First-principles data

| Formula | Symmetry | System | Method | Remark | Result |
|---|---|---|---|---|---|
| tetragonal IrO2 | P42/mnm | sulfur trapped by the oxygen vacancy | RPBE on rescaled r²SCAN geometries | not checked against measurements | log10 of the vacancies per host atom needed to trap half of the S (100 °C) -69.4; log10 of the vacancies per host atom needed to trap half of the S (400 °C) -38.6; log10 of the vacancies per host atom needed to trap half of the S (800 °C) -24.2 |
| orthorhombic TiSi2 | Fddd | sulfur trapped by the silicon vacancy | r²SCAN+rVV10 on rescaled r²SCAN geometries | not checked against measurements; the lowest interstitial has a host atom off its site, which may take a high barrier to reach | log10 of the vacancies per host atom needed to trap half of the S (800 °C) -23.7 |